Simulation summary

RPBE on rescaled rev-vdW-DF2 geometries run on Ti in place of one Ni atom 4.0 Å below the Ni/Si-terminated NiSi(111) surface, axes b < a < c (remark: the same calculation in rev-vdW-DF2 missed its lab check on pure metals) finished: Ti_Ni defect formation energy (μ_Ti from solid Ti, μ_Ni from ferromagnetic bulk Ni) = 1.09 eV